Calculated properties

Calculations on interstitial nitrogen atom at the 1/2⟨111⟩ edge dislocation in Fe (space group Im-3m) (Burgers vector 1/2⟨111⟩, line along ⟨112⟩, glide plane (110), one defect per 7.0 Å of line) with RPBE (remark: functionals differ widely in iron) yield a Hirshfeld moment of N (in the bulk) of 0.04 μB.